Calculated properties

crystal & space group & system & method & relative change in the (0001) interplanar spacing [%] \\
\hline
Zn2SnSiO6 & R3 & -2.4% biaxial strain in the (0001) plane & DFT (r2SCAN) & 1.763 \\
LiPF6 & R-3 & +2% biaxial strain in the (0001) plane & DFT-PBE & -0.887 \\
GaAl4PAs4 & R3m & +1% biaxial strain in the (0001) plane & DFT-PBE & -0.468 \\
Zn2SnGeO6 & R3 & -1.2% biaxial strain in the (0001) plane & DFT (LDA) & 1.094 \\